Calculated properties

Task: estimate the r2SCAN result for vacancy-mediated Os diffusion in RuTi (Pm-3m, no. 221) (on Ru's site, paired with a vacancy of Ru) (remark: not checked against measurements).
Answer: Eb(solute–vacancy), with Eb > 0 for attraction 0.05 eV

Q: What does optB86b-vdW on r2SCAN geometries give for Cd migration by the vacancy mechanism in NbC (Fm-3m) (on Nb's site, paired with a vacancy of Nb) (remark: not checked against measurements)?
A: The Eb(solute–vacancy), with Eb > 0 for attraction is -0.03 eV.

Task: estimate the PBEsol on r2SCAN geometries result for Cd migration by the vacancy mechanism in Ti2AlC (P63/mmc) (on Al's site, paired with a vacancy of Al) (remark: not checked against measurements).
Answer: Eb(solute–vacancy), with Eb > 0 for attraction 0.12 eV

Task: estimate the optB86b-vdW on r2SCAN geometries result for vacancy-mediated Ag diffusion in Ni2Si (dinickel silicide) (Pnma, no. 62) (on Ni's site, paired with a vacancy of Ni, axes b < a < c) (remark: not checked against measurements).
Answer: Eb(solute–vacancy), with Eb > 0 for attraction 0.21 eV

Task: estimate the r2SCAN result for vacancy-mediated Cr diffusion in Ru2Al3 (I4/mmm, no. 139) (on Al's site, paired with a vacancy of Al) (remark: not checked against measurements).
Answer: Eb(solute–vacancy), with Eb > 0 for attraction 0.05 eV

Q: What does r2SCAN give for vacancy-mediated Cd diffusion in VN (vanadium nitride) (P-6m2, no. 187) (on N's site, paired with a vacancy of N) (remark: not checked against measurements; a structure wasn't relaxed in its final electronic state; the host rearranges differently round the pair and the lone vacancy)?
A: The Eb(solute–vacancy), with Eb > 0 for attraction is 1.08 eV.

Task: estimate the RPBE on r2SCAN geometries result for vacancy-mediated Be diffusion in MoSi2 (molybdenum disilicide) (I4/mmm, no. 139) (on Si's site, paired with a vacancy of Si) (remark: not checked against measurements; may not be converged with the cell's size).
Answer: Eb(solute–vacancy), with Eb > 0 for attraction -0.45 eV

Q: What does RPBE on r2SCAN geometries give for vacancy-mediated Zr diffusion in WC (tungsten carbide) (P-6m2, no. 187) (on W's site, paired with a vacancy of W) (remark: not checked against measurements; may not be converged with the cell's size)?
A: The Eb(solute–vacancy), with Eb > 0 for attraction is 0.65 eV.

Q: What does RPBE on r2SCAN geometries give for vacancy-mediated Mg diffusion in Pd2Si (palladium silicide) (P-62m, no. 189) (on Pd's site, paired with a vacancy of Pd) (remark: not checked against measurements)?
A: The Eb(solute–vacancy), with Eb > 0 for attraction is 0.03 eV.

Task: estimate the RPBE on r2SCAN geometries result for Ga migration by the vacancy mechanism in TiN (Fm-3m) (on N's site, paired with a vacancy of N) (remark: not checked against measurements).
Answer: Eb(solute–vacancy), with Eb > 0 for attraction 0.09 eV

Task: estimate the r2SCAN result for Au migration by the vacancy mechanism in TiSi2 (Cmcm) (on Si's site, paired with a vacancy of Si, axes a < c < b) (remark: not checked against measurements).
Answer: Eb(solute–vacancy), with Eb > 0 for attraction -0.19 eV

Q: What does r2SCAN give for vacancy-mediated Be diffusion in Ti5Si3 (pentatitanium trisilicide) (P63/mcm, no. 193) (on Ti's site, paired with a vacancy of Ti) (remark: not checked against measurements)?
A: The Eb(solute–vacancy), with Eb > 0 for attraction is 0.08 eV.

Q: What does optB86b-vdW on r2SCAN geometries give for vacancy-mediated Pd diffusion in HfC (hafnium carbide) (Fm-3m, no. 225) (on C's site, paired with a vacancy of C) (remark: not checked against measurements)?
A: The Eb(solute–vacancy), with Eb > 0 for attraction is 0.17 eV.

Task: estimate the optB86b-vdW on r2SCAN geometries result for vacancy-mediated Pd diffusion in V2AlC (vanadium aluminum carbide) (P63/mmc, no. 194) (on Al's site, paired with a vacancy of Al) (remark: not checked against measurements).
Answer: Eb(solute–vacancy), with Eb > 0 for attraction -0.10 eV

Q: What does RPBE on r2SCAN geometries give for vacancy-mediated Sn diffusion in Mo3Al (Pm-3n, no. 223) (on Mo's site, paired with a vacancy of Mo) (remark: not checked against measurements)?
A: The Eb(solute–vacancy), with Eb > 0 for attraction is 1.55 eV.

Task: estimate the RPBE on r2SCAN geometries result for vacancy-mediated Ag diffusion in NbN (niobium nitride) (P-6m2, no. 187) (on Nb's site, paired with a vacancy of Nb) (remark: not checked against measurements).
Answer: Eb(solute–vacancy), with Eb > 0 for attraction 0.44 eV